Simulation summary

Formula; Symmetry; System; Functional; Remark; Result
MgCdO2; R-3m; conduction-band electrons; r2SCAN + spin-orbit coupling; -; "highest power factor over relaxation time (300 K) 2.1 ×10¹⁰ W/(m K² s); highest power factor over relaxation time (600 K) 5.7 ×10¹⁰ W/(m K² s); highest power factor over relaxation time (900 K) 10 ×10¹⁰ W/(m K² s)"
hexagonal K2GeF6; P6_3mc; -; r2SCAN meta-GGA; -; "highest phonon frequency 641 cm-1; highest longitudinal phonon frequency at gamma 641 cm-1; mean phonon frequency 269 cm-1; Debye temperature of the mean phonon frequency 516 K; widest phonon gap 98 cm-1; zero point energy 50.0 meV/atom"
Sc3Ge2; P4/mbm; -; r2SCAN meta-GGA; -; "plasma energy 3.1 eV; root mean square Fermi speed 0.29 ×10⁶ m/s; states of both spins at Fermi level 0.87 per eV per atom; electron phonon coupling lambda 0.50; transport electron phonon coupling 0.56; phonon energy below which half of the transport coupling lies 20 meV"
MoNiP2; P63/mmc; -; r2SCAN meta-GGA; -; "rms displacement along one axis at 0 K (Mo) 0.031 Å; rms displacement along one axis at 0 K (Ni) 0.041 Å; rms displacement along one axis at 0 K (P) 0.043 Å"
Cd4BeTe5; I-4; -; HSE06 hybrid DFT; -; "electronic permittivity 7.11; refractive index 2.67; birefringence 0.013; reflectance below the gap 0.207; electronic polarisability 50.7 Å³ per formula unit"
AgMg2F5; Cmcm; -; r2SCAN meta-GGA; without LO-TO splitting; highest zone-center phonon 535 cm⁻¹
CoMnO4; Pmc2_1; -; r2SCAN+U+rVV10; -; isochoric specific heat at 298 K 0.571 J/(g K)
kesterite Ag2ZnSnS4; -; -; r2SCAN meta-GGA; signs depend on the cell's orientation; "ions' part of the Pockels coefficient (r41) -1.92 pm/V; ions' part of the Pockels coefficient (r63) -1.88 pm/V; ions' part of the Pockels coefficient (r13) -0.02 pm/V; ions' part of the Pockels coefficient (r51) 0.24 pm/V"
TiFe6Ge6; P6/mmm; -; r2SCAN meta-GGA; -; "rms displacement at 298 K (Ti, c) 0.079 Å; rms displacement at 298 K (Ti, perpendicular to c) 0.076 Å; rms displacement at 298 K (Fe, c) 0.063 Å; rms displacement at 298 K (Fe, perpendicular to c) 0.064 Å; rms displacement at 298 K (Ge, c) 0.064 Å; rms displacement at 298 K (Ge, perpendicular to c) 0.077 Å"
BaTe2F10; C2/c; -; r2SCAN and r2SCAN+rVV10; -; highest polar longitudinal frequency 628 cm-1
Sr3B2Se6; C2/c; at T = 600 K; r2SCAN+rVV10; -; "lattice thermal conductivity within one 100 nm grain (a) 0.67 W/(m K); lattice thermal conductivity within one 100 nm grain (b) 0.62 W/(m K); lattice thermal conductivity within one 100 nm grain (c) 0.55 W/(m K)"
α-Ti; P63/mmc; -; r2SCAN meta-GGA; -; "thermal pressure at 300 K (a) 2.8 MPa/K; thermal pressure at 300 K (b) 2.8 MPa/K; thermal pressure at 300 K (c) 2.1 MPa/K"
black As; -; -; HSE06 + spin-orbit coupling; -; "undoped Seebeck coefficient (300 K) -156 μV/K; undoped Seebeck coefficient (600 K) -115 μV/K; undoped Seebeck coefficient (900 K) -98 μV/K"
β-Mg2V2O7; -; -; r2SCAN meta-GGA; -; "mean on site force constant (Mg) 144 N/m; mean on site force constant (V) 754 N/m; mean on site force constant (O) 259 N/m"
FeAsP; Pmn2_1; -; r2SCAN meta-GGA; -; "rms displacement at 298 K (P, a) 0.063 Å; rms displacement at 298 K (P, b) 0.055 Å; rms displacement at 298 K (P, c) 0.057 Å"
BaAg2; P6/mmm; -; r2SCAN meta-GGA; -; "rms displacement along one axis at 0 K (Ba) 0.044 Å; rms displacement along one axis at 0 K (Ag) 0.048 Å"